Simulation summary

formula & case & theory & remark & change in transition-state energy from the clean surface, with both energies relative to the gas [eV] \\
\hline
reaction Mo(C6H6)2* + O* → Mo(C6H6)* + cyclo[CH(O)CHCHCHCHCH]* on Mo(110) precovered with 9.1 O per nm² & 1.75 nm² surface supercell & r2SCAN+rVV10//rev-vdW-DF2 & the same calculation in rev-vdW-DF2 missed its lab check on clean surfaces' barriers; the barrier may be far too high, as the path may not begin at the reactant's lowest pose; a lower path, on which other bonds change too, may exist; the clean surface's value is doubtful; DFT didn't follow the whole path; the clean surface's cell may differ in width; it binds differently on the clean surface & 1.12 \\
the reaction Ru(chd)(CO)3* + O* → Ru(CO)3* + cyclo[CH(O)CH2CH2CHCHCH]* on Ru(0001) precovered with 7.5 O per nm² & 1.59 nm² cell, chd: 1,3-cyclohexadiene & r2SCAN+rVV10//rev-vdW-DF2 & the same calculation in rev-vdW-DF2 missed its lab check on clean surfaces' barriers; the barrier may be too high, as the path starts above the reactants' lowest state; only an estimate, as no saddle converged; the clean surface's cell may differ in width; the clean surface's value is doubtful & 2.96 \\